Compound	Space group	Case	Functional	Remark	Result
trigonal ordered W₀.₅Mo₀.₅S₁.₂₅Te₀.₇₅	P3m1	-2.4% [112̄0] uniaxial strain, lateral dimensions fixed	PET-OMat-S+D3(BJ) (machine-learned potential)	-	elastic strain energy 6.922 meV per atom; axial stress under uniaxial loading (tensile positive) -4.774 GPa
monoclinic TiNi₃Si₂	C2/m	-	HSE	-	DOS near EF (about ±0.4 eV) 0.405 states/eV per atom
Ba6FeCoC8	P-1	-	PBEsol+DMFT	-	maximum long-time d-shell magnetic moment in the paramagnetic phase 1.147 μB; maximum equal-time d-shell moment 1.823 μB; quasiparticle mass enhancement factor m*/mb 2.470
trigonal ordered Zr₀.₇₅Ti₀.₂₅Bi	P3m1	-	GGA-PBEsol	-	cell volume per atom 25.1 Å³/atom
rhombohedral ordered Mg₀.₅Hg₀.₅S₀.₂₅Se₀.₇₅	R3m	-1.5% axial strain in the [11̄00] direction	HSE	-	average transverse strain 0.530 %
cubic Cr₇Ni	Im3̄m	-	PET-OMat-S (machine-learned potential)	-	bulk modulus B0 214 GPa
cubic Xe	Fm3̄m	-	rVV10	-	cell volume per atom 54.3 Å³/atom
rhombohedral In₂Ga₂Al₃P₇	R3m	-	PET-MAD-S 1.6 (machine-learned potential)	without LO-TO splitting	highest optical phonon frequency at Γ 462 cm^-1
monoclinic Ta₂Mo₄C₃	C2/m	-2.4% equibiaxial strain in (001)	BEEF-vdW	-	calculated energy gap 0.00 eV
rhombohedral InGa₆As₇	R3	constrained to the InGa₆P₇ lattice	HSE	-	calculated Eg^dir 2.047 eV; hole conductivity effective mass (directional harmonic mean) 0.168 mₑ
trigonal Sn₃SeTe₂	P3̄m1	-	rev-vdW-DF2	doubtful: differences from other cells or methods may come from unequal k-meshes, smearings or other settings	bulk modulus B0 45 GPa
tetragonal PdAuAl₂	P4/mmm	-	HSE03	-	DOS near EF (about ±0.4 eV) 0.201 states/eV per atom